{"compound": "AgMg₂GaSe₄", "space_group": "Pmn2₁", "system": "+1.2% equibiaxial strain in (010)", "method": "r2SCAN", "longest distance from Mg to its first shell of neighbours [Å]": 2.593, "strain normal to the (010) plane [%]": -1.282}
{"compound": "AgAu2Ga", "space_group": "F-43m", "method": "revPBE", "density of states within about 0.2 eV of the Fermi level [states/eV per atom]": 0.355, "mean Fermi velocity [10⁵ m/s]": 9.190}